Formula & Space group & System & Theory & Remark & Result \\
\hline
AgCd$_2$AlTe$_4$ & I$\bar{4}$2m, no. 121 & +3% biaxial strain in the (001) plane, other dimensions held & HSE06 & - & mean distance to the nearest neighbour 2.755 Å; shortest distance from Cd to its first shell of neighbours 2.892 Å; longest distance from Cd to its first shell of neighbours 2.892 Å \\
AlB5P5As & Pm & +2% uniaxial strain along [010], other dimensions held & r2SCAN & - & mean distance to the nearest neighbour 2.024 Å; shortest distance from P to its first shell of neighbours 1.969 Å; longest distance from P to its first shell of neighbours 2.270 Å \\
Ag$_2$SeI$_4$ & I4/m, no. 87 & on the lattice of Ag2TeI4 & r2SCAN & - & mean distance to the nearest neighbour 2.847 Å; mean distance from the Se site to its 4 nearest neighbours 2.838 Å \\
SrAgP & P6$_3$/mmc, no. 194 & on the lattice of BaAgP & r2SCAN & - & mean distance to the nearest neighbour 2.876 Å; mean distance from the Sr site to its 12 nearest neighbours 3.429 Å \\
MgZn$_5$Te$_6$ & P3m1, no. 156 & +1.6% biaxial strain in the (10-10) plane, other dimensions held & r2SCAN & - & mean distance to the nearest neighbour 2.686 Å; shortest distance from Zn to its first shell of neighbours 2.676 Å; longest distance from Zn to its first shell of neighbours 2.696 Å \\
ScInSb$_2$Te$_6$ & R3m, no. 160 & on the lattice of ScBiSb2Te6 & r2SCAN+rVV10 & - & mean distance to the nearest neighbour 2.970 Å; mean distance from the In site to its 6 nearest neighbours 3.041 Å \\
GaAl$_7$N$_4$As$_4$ & R3m, no. 160 & on the lattice of GaAl7N4P4 & r2SCAN & - & mean distance to the nearest neighbour 2.049 Å; mean distance from the As site to its 4 nearest neighbours 2.299 Å \\
Cs$_2$BaMnBr$_6$ & P$\bar{3}$m1, no. 164 & on the lattice of Cs2SrMnBr6 & HSE06 & - & mean distance to the nearest neighbour 2.953 Å; mean distance from the Ba site to its 6 nearest neighbours 3.121 Å \\
Sn$_3$GeSi & R3m, no. 160 & +3.6% shear strain between [1-100] and [0001] & r2SCAN & - & mean distance to the nearest neighbour 2.602 Å; shortest distance from Si to its first shell of neighbours 2.405 Å; longest distance from Si to its first shell of neighbours 2.664 Å \\
Nb4C3 & I4/mmm & on the lattice of W4C3 & r2SCAN & - & mean distance to the nearest neighbour 2.092 Å; mean distance from the Nb site to its first shell of neighbours 2.139 Å \\
BaCuSn & P$\bar{6}$m2, no. 187 & on the lattice of BaAuSn & PBEsol & - & mean distance to the nearest neighbour 3.050 Å; mean distance from the Cu site to its 3 nearest neighbours 2.805 Å \\
perovskite LaLuO$_3$ & - & +2% uniaxial strain along [100], other dimensions held & r2SCAN & - & mean distance to the nearest neighbour 2.251 Å; shortest distance from O to its first shell of neighbours 2.215 Å; longest distance from O to its first shell of neighbours 2.555 Å \\
Ga$_2$Zn & C2/m, no. 12 & - & PBEsol & doubtful & mean distance to the nearest neighbour 2.700 Å; lattice constant c 7.441 Å \\
NaYAs$_2$O$_7$ & C2, no. 5 & +2% uniaxial strain along [100], other dimensions held & r2SCAN & - & mean distance to the nearest neighbour 1.789 Å; longest distance from As to its first shell of neighbours 1.768 Å \\
HfZrO4 & Pmmn & +2.25% shear strain between [010] and [100] & PBEsol & - & mean distance to the nearest neighbour 2.067 Å; shortest distance from Hf to its first shell of neighbours 2.064 Å; longest distance from Hf to its first shell of neighbours 2.065 Å \\
Pt$_5$Pd & Cmmm, no. 65 & +1.5% shear strain between [001] and [100] & r2SCAN & - & mean distance to the nearest neighbour 2.760 Å; shortest distance from Pt to its first shell of neighbours 2.760 Å; longest distance from Pt to its first shell of neighbours 2.810 Å \\